Mo4S5Se2Te in Pm
functional: HSE06+D3
average layer-to-layer distance: 6.516 Å

Zr3NbBi in C2/m, No. 12
functional: PBEsol
lowest Γ-point phonon frequency excluding acoustic modes (imaginary reported as negative): 49.53 cm-1

Pd4Ni in I4/mmm, No. 139, (0 0 1) facet, 9.3 Å thin film
functional: MEAM (force field)
surface energy σ: 1.74 J m⁻²

wolframite-type MgWO4 in P2/c, No. 13, Hf atom occupying a W lattice site, substitution level 1/8
functional: r2SCAN
a: 4.691 Å
cell parameter along the b axis: 5.706 Å
unit-cell edge length c: 4.974 Å
average distance from the impurity site to the 6 nearest atoms: 2.069 Å
change in cell volume per atom: 1.529 %